Simulation summary

Compound & Case & Method & Remark & Computed change in the band gap on doping (between the host-like band edges) [eV] \\
\hline
ZnO (P63mc) with In on 2.78% of the Zn sites (1.2×10²¹ cm⁻³) & periodic array of neutral dopants, at the undoped r2SCAN lattice, no spin-orbit coupling & DFT-r2SCAN & the same calculation in HSE06 missed its lab check & -0.131 \\